Calculated properties

compound  symmetry  system  theory  result
TiTaNbRu3  Pmm2  -1.5% biaxial strain in the (001) plane  PET-OMAD-S (machine-learned potential)  E(ε) − E(0) 3.330 meV/atom; average in-plane stress (σxx + σyy)/2 (tensile > 0) -2.740 GPa
CsLiNiF6  F-43m  -  DFT-HSE06  theoretical direct band gap 4.206 eV
Hf3Nb5C2N6  Amm2  -1% (001) biaxial strain  DFT-r2SCAN  longest center-to-vertex distance in the N coordination polyhedron 2.348 angstrom; lattice strain perpendicular to the (001) planes 0.788 %
SbGa4As5  I-4  -  WC  theoretical energy gap 0.0 eV